Al5Ga2InSe8, two-dimensional structure / PET-MAD-S 1.6 (machine-learned potential) / energy of mixing from In3GaSe4 and Al3GaSe4 as such sheets: -4.613 meV/atom